| crystal | space group | system | method | net magnetic moment μ [μB per atom] |
|---|---|---|---|---|
| CoNiPdRu | Pmmm | biaxially strained by +3% in the (001) plane, cell otherwise fixed | PBEsol | 1.14 |
| MnSiZn₂ | Fm3̄m | under 12 GPa | LDA | 0.61 |
| MnS (manganese(II) sulfide) | P6₃/mmc | [112̄0] axis strained uniaxially by -0.8% | PBE | 0.00 |
| L21 Mn₂SiV | - | - | LDA | 0.00 |